| Crystal | Case | Method | Remark | Smallest bonded Ir–Ir distance [angstrom] | Longest Ir–Ir bond [angstrom] | Interatomic distance of the Ir-I bond (substrate to adsorbate) [angstrom] |
|---|---|---|---|---|---|---|
| 0.25 ML O(fcc)/Ir(111)-(2×2) | surface Ir atom (bonded to 9 Ir, and to I of the adsorbate; 1.2 Å below the adsorbate-free surface's top heavy atom; one of 4 alike) beside reacted HfI4 (split into HfI3 (on Ir and O) and I (on Ir)), coverage 0.98 × 10¹⁴ cm⁻² | r2SCAN+rVV10 | other products may be lower | 2.68 | 2.75 | 2.67 |